DFT results

Within HSE12s, radium silver tin sulfide (RaAg$_{2}$SnS$_{4}$) [No. 23] is found to have a calculated E$_{g}$ of 1.65 eV. Within r2SCAN meta-GGA, Zr replacing Ti in Ti-Cu-Sn compound TiCuSn$_{4}$ [No. 124] (substitution level 1/4) is found to have a lattice parameter along the a axis of 6.879 Å, a c of 5.441 Å, an average distance from the dopant site to its 10 nearest neighbors of 2.970 Å and a volumetric strain based on volume per atom of 1.796 %. Within optPBE-vdW, Ag replacing Au (site 6 of 7) in Pd-Au-Cu-Sn compound Pd$_{2}$Au$_{7}$CuSn$_{6}$ [No. 6] (substitution level 1/14) is found to have an electronic density of states near the Fermi level (within about 0.4 eV) of 0.358 states/eV per atom. Within PBEsol+DMFT, Sb replacing Ta in L12 Co$_{3}$Ta [No. 221] (with 12.5% antimony) is found to have a largest lasting magnetic moment of any d shell in the paramagnetic regime of 0.232 μB and a max. d-shell μ$_{inst}$ of 1.448 μB. Within DFT (PBEsol), the neutral H interstitial in manganese rhodium selenide (MnRh$_{5}$Se$_{8}$) [No. 119] (cell size N$_{atoms}$ = 28) is found to have an electronic density of states near the Fermi level (within about 0.4 eV) of 0.455 states/eV per atom, a spin polarization ratio near the Fermi energy of 8.22 %, a net μ$_{spin}$ per cell of 5.343 μB and a largest atomic spin magnetic moment of 3.292 μB. Within DFT (PBEsol), the (11-20) surface of CoPt2Ni4 [R3m] (3.9 Å film) is found to have a surface energy σ of 2.41 J/m2. The (10$\bar{1}$1) surface plane of lanthanum platinum aluminum silicide (La$_{2}$PtAl$_{6}$Si$_{4}$) [No. 166] (slab thickness = 10.8 Å) was studied in r2SCAN+SOC, where its E$_{vac}$ − E$_{F}$ equals 3.55 eV. A neutral In-on-Al antisite defect (site 2 of 4) in indium gallium aluminum arsenide (In$_{3}$GaAl$_{4}$As$_{8}$) [No. 6] (32-site supercell, all Δμ = 0 relative to the elemental phases) was studied in r2SCAN meta-GGA, where its ΔE$_{f}$ equals 0.51 eV.